polar orthorhombic (Pca2_1) Hf0.5Zr0.5O2, Mg on 3.12% of cation sites, compensating O vacancies on 1.56% of O sites, uncompensated O vacancies on 1.56% of O sites, no applied stress, one SQS realization with cell contents Zr16Hf15MgO62 by r²SCAN+rVV10 (remark: not checked against measurements) => mean static dielectric constant at fixed strain 23.7, mean electronic dielectric constant 5.01, static k value along the long a-axis at fixed strain 20.5, ε22(0), electronic plus ionic, at fixed strain 25.2, static relative permittivity εr along the polar c-axis at constant strain 25.2
Y- and F-doped o-HfO2 (Pca2₁), Y on 3.12% of cation sites and F on 1.56% of anion sites, no applied stress, one SQS realization with cell contents Hf31YO63F by LDA => mean static dielectric constant at fixed strain 20.9, static k value along the long a-axis at fixed strain 18.8, ε22(0), electronic plus ionic, at fixed strain 23.0, static relative permittivity εr along the polar c-axis at constant strain 20.9
polar orthorhombic (Pca21) ZrO2 with Y on 6.25% of the cation sites and W on 3.12% of the cation sites, stress-free, one quasi-random Zr29Y2WO64 cell by HSE06 => mean static dielectric constant at fixed strain 25.9, static k value along the long a-axis at fixed strain 21.4, ε22(0), electronic plus ionic, at fixed strain 28.2, static relative permittivity εr along the polar c-axis at constant strain 28.0
tetragonal Hf0.5Zr0.5O2:Sc,P (P42/nmc, 6.25% Sc and 6.25% P relative to all cations), no applied stress, one SQS realization with cell contents Hf14Zr14Sc2P2O64 by r²SCAN (remark: the same calculation in r2SCAN+rVV10 missed its lab check; the tetragonal cell is distorted, and is tetragonal only on average; the cell is held, and may deform if free; linear only in small fields) => mean static dielectric constant at fixed strain 31.8, smallest principal static relative permittivity, strain-clamped 22.2, ε2^S (static, ε1^S ≤ ε2^S ≤ ε3^S, principal values) 33.8, largest eigenvalue of the static dielectric tensor at fixed strain 39.3
tetragonal HfO2:Sc,Mo (P42/nmc, 6.25% Sc and 3.12% Mo relative to all cations), no applied stress, one SQS realization with cell contents Hf29Sc2MoO64 by r²SCAN (remark: the same calculation in r2SCAN+rVV10 missed its lab check; the tetragonal cell is distorted, and is tetragonal only on average) => mean static dielectric constant at fixed strain 46.6, smallest principal static relative permittivity, strain-clamped 18.8, ε2^S (static, ε1^S ≤ ε2^S ≤ ε3^S, principal values) 56.3, largest eigenvalue of the static dielectric tensor at fixed strain 64.7
monoclinic ZrO2 of space group P21/c doped with Y (12.5% of cation sites) and Si (6.25% of cation sites), compensated by vacancies on 3.12% of O sites, no applied stress, one SQS realization with cell contents Zr26Y4Si2O62 by GGA-PBEsol => mean static dielectric constant at fixed strain 20.1, smallest principal static relative permittivity, strain-clamped 17.7, ε2^S (static, ε1^S ≤ ε2^S ≤ ε3^S, principal values) 19.6, largest eigenvalue of the static dielectric tensor at fixed strain 22.9
rutile TiO2 with 1 Ti replaced by Be and 1 by W in a supercell of 16 formula units, lowest-energy ordering found, stress-free lattice, symmetry P1, ideal rutile axes chosen so that a ≤ b, single domain, mechanically clamped response at 0 K by LDA (remark: the same calculation in r2SCAN+rVV10 missed its lab check; the rutile cell is partly reconstructed; the rutile cell can't hold a distortion that may lower it; the cell is polar, so this may be a frozen ferroelectric's response; undoped rutile TiO2 comes out much too soft) => orientationally averaged static dielectric constant 111, εa(0) 86.1, zero-frequency dielectric constant for E ∥ b 102, static dielectric constant along c 143
yttrium- and chlorine-doped tetragonal Hf0.5Zr0.5O2 (space group P42/nmc) with Y on 6.25% of the cation sites and Cl on 3.12% of the anion sites, no applied stress, one SQS realization with cell contents Hf15Zr15Y2O62Cl2 by LDA (remark: the same calculation in r2SCAN+rVV10 missed its lab check; the tetragonal cell is distorted, and is tetragonal only on average) => mean static dielectric constant at fixed strain 48.3, smallest principal static relative permittivity, strain-clamped 21.3, ε2^S (static, ε1^S ≤ ε2^S ≤ ε3^S, principal values) 55.8, largest eigenvalue of the static dielectric tensor at fixed strain 67.9
HfO2 with the monoclinic P21/c structure, Mg acceptors on 6.25% of the cation sublattice, O-site vacancies (3.12%) providing charge compensation, epitaxially strained to the (111) plane of the polar phase at -2% biaxial strain, in its own lowest-energy orientation, single Hf30Mg2O62 SQS by LDA (remark: not checked against measurements; the monoclinic phase is strongly distorted) => mean static dielectric constant at fixed strain 22.3, static permittivity normal to the film at fixed strain, with its long axis at about 55° to the film's normal, its twofold axis at about 55° to the film's normal and the normal within its acute angle 21.7, mean electronic dielectric constant 4.88, smallest principal static relative permittivity, strain-clamped 17.0, ε2^S (static, ε1^S ≤ ε2^S ≤ ε3^S, principal values) 20.3, largest eigenvalue of the static dielectric tensor at fixed strain 29.6
vacancy-compensated Tb-doped Pca2₁ HfO2, Tb on 18.8% of cation sites and vacancies on 4.69% of O sites, no applied stress, one SQS realization with cell contents Hf26Tb6O61 by r²SCAN (remark: the polar phase is strongly distorted) => mean static dielectric constant at fixed strain 24.6, static k value along the long a-axis at fixed strain 22.0, ε22(0), electronic plus ionic, at fixed strain 24.8, static relative permittivity εr along the polar c-axis at constant strain 26.9
(001) CaTiO3/CaHfO3 perovskite SL, 1 + 1 cation monolayers per repeat, unstressed cell, P21, pseudocubic axes (a ≤ b), single domain, 0 K, clamped (fixed strain) by r²SCAN+rVV10 with PBEsol's Born charges and ε∞ (remark: this method missed its lab check; the cell is polar, so this may be a frozen ferroelectric's response; r2SCAN+rVV10 overestimates undoped CaTiO3's permittivity) => orientationally averaged static dielectric constant 45.4, out-of-plane static dielectric constant 39.3, εa(0) 55.4, zero-frequency dielectric constant for E ∥ b 41.5, static dielectric constant along c 39.3
Sr-doped m-HfO2 (space group P21/c), 3.12 cat.% Sr, with 1.56% compensating and 1.56% uncompensated vacancies on the O sites, no applied stress, one SQS realization with cell contents Hf31SrO62 by r²SCAN (remark: not checked against measurements) => mean static dielectric constant at fixed strain 17.9, mean electronic dielectric constant 4.66, smallest principal static relative permittivity, strain-clamped 14.8, ε2^S (static, ε1^S ≤ ε2^S ≤ ε3^S, principal values) 18.7, largest eigenvalue of the static dielectric tensor at fixed strain 20.0
monoclinic (P21/c) HfO2 where La occupies 3.12% of the cation sites and H occupies 1.56% of the anion sites, no applied stress, one SQS realization with cell contents Hf31LaO63H by LDA => mean static dielectric constant at fixed strain 17.8, smallest principal static relative permittivity, strain-clamped 14.6, ε2^S (static, ε1^S ≤ ε2^S ≤ ε3^S, principal values) 18.4, largest eigenvalue of the static dielectric tensor at fixed strain 20.2
monoclinic P21/c ZrO2 co-doped with Si (3.12%) and Ti (3.12%) on the cation sublattice, no applied stress, one SQS realization with cell contents Zr30SiTiO64 by r²SCAN+rVV10 => mean static dielectric constant at fixed strain 20.1, smallest principal static relative permittivity, strain-clamped 16.4, ε2^S (static, ε1^S ≤ ε2^S ≤ ε3^S, principal values) 20.6, largest eigenvalue of the static dielectric tensor at fixed strain 23.2
polar Pca2₁ phase of HfO2 with 6.25 cat.% La and compensating vacancies on 1.56% of O sites, the La filling adjacent cation planes perpendicular to b in turn, unstrained Hf30La2O63 supercell by HSE06 => mean static dielectric constant at fixed strain 22.5, static k value along the long a-axis at fixed strain 19.8, ε22(0), electronic plus ionic, at fixed strain 23.7, static relative permittivity εr along the polar c-axis at constant strain 24.2
vacancy-compensated Pr-doped Pca2₁ Hf0.5Zr0.5O2, Pr on 12.5% of cation sites and vacancies on 3.12% of O sites, no applied stress, one SQS realization with cell contents Hf14Zr14Pr4O62 by r²SCAN+rVV10 => mean static dielectric constant at fixed strain 24.6, static k value along the long a-axis at fixed strain 21.4, ε22(0), electronic plus ionic, at fixed strain 25.0, static relative permittivity εr along the polar c-axis at constant strain 27.5